Simulation summary

- C10H11NO4 [P-1]: r²SCAN+rVV10 N 2p orbital occupancy per atom 3.4, occupied N 2p band center relative to the valence band maximum -6.17 eV